DFT results

When AlS (space group P6₃mc, No. 186) is calculated with DFT (LDA), the average electron effective mass is 0.55 m0.